We ran hybrid DFT (HSE06) on Sc4Ni8Pt8Zn3Au (space group Fmm2) (remark: doubtful: it includes the strain energy of another functional's geometry) and found that its energy of mixing from ScNi2Pt2Au and ScNi2Pt2Zn in the Imm2 structure is -8.980 meV/atom.
We ran PET-OMat-S (machine-learned potential) on Sc2Ni4Pt4ZnAu (space group Pmm2) and found that its energy of mixing from ScNi2Pt2Au and ScNi2Pt2Zn in the Imm2 structure is -7.065 meV/atom.